## Ti2TaCo7Pt2 in P2/m, #10, Cu atom occupying a Co lattice site (next to 8 Co, 2 Ta and 2 Ti), 1 in 14
DFT-r2SCAN results
lattice constant a: 5.274 Å
lattice constant b: 3.612 Å
lattice constant c: 8.304 Å
mean distance from the doped site to its 12 nearest neighbours: 2.576 Å
change in volume per atom: 2.568 %

## Rb2CdZn2O4 in C2/m, #12
DFT-HSE06 results
lattice constant a: 14.03 Å
lattice constant b: 3.400 Å
lattice constant c: 6.444 Å
density: 5.399 g/cm³
mean distance to the nearest neighbour: 2.217 Å
β of the conventional cell: 106.9 °

## In5P2As2Sb in Cm, #8
DFT-r2SCAN results
lattice constant a: 14.35 Å
lattice constant b: 4.324 Å
lattice constant c: 10.59 Å

## CoNi2Zn in I4/mmm, #139
DFT-PBEsol results
lattice constant a: 3.545 Å
lattice constant c: 6.946 Å

## SrCu3 in R-3m, #166
DFT-r2SCAN results
lattice constant a: 4.179 Å
lattice constant c: 15.71 Å

## Sr2SbSnAs in P-1, #2, Si atom occupying an As lattice site, 1 in 6
DFT-r2SCAN results
lattice constant a: 4.535 Å
lattice constant b: 7.160 Å
lattice constant c: 11.27 Å
mean distance from the doped site to its 6 nearest neighbours: 3.034 Å
change in volume per atom: 0.388 %

## thortveitite-type Sc2Ge2O7, Rh atom occupying a Sc lattice site, 1 in 6
DFT-HSE06 results
lattice constant a: 6.510 Å
lattice constant b: 8.680 Å
lattice constant c: 4.900 Å
mean distance from the doped site to its 6 nearest neighbours: 2.050 Å
change in volume per atom: -1.279 %

## Cd7ZnS8 in Imm2, #44
DFT-r2SCAN results
lattice constant a: 7.724 Å
lattice constant b: 10.75 Å
lattice constant c: 7.738 Å

## zinc-blende BeO, Cl atom occupying an O lattice site, 1 in 27
DFT-r2SCAN results
lattice constant a: 3.840 Å
mean distance from the doped site to its 4 nearest neighbours: 1.987 Å
change in volume per atom: 3.523 %

## Nb3Te4 in P63/m, Ca substituting for Nb, 1 in 12
DFT-r2SCAN results
lattice constant a: 10.99 Å
lattice constant c: 3.743 Å
mean distance from the doped site to its 8 nearest neighbours: 3.131 Å
change in volume per atom: 4.211 %

## Fe14AlSi in P4/mmm, #123, Ni atom occupying a Fe lattice site (site 3 of 5), 1 in 28
DFT-r2SCAN results
lattice constant a: 5.774 Å
lattice constant c: 5.628 Å
mean distance from the doped site to its 8 nearest neighbours: 2.480 Å
change in volume per atom: 0.126 %

## InAl5P3Sb3 in P3m1, #156, Zn atom occupying an In lattice site, 1 in 4
DFT-r2SCAN results
lattice constant a: 4.122 Å
lattice constant c: 20.58 Å
mean distance from the doped site to its 4 nearest neighbours: 2.521 Å
change in volume per atom: -1.384 %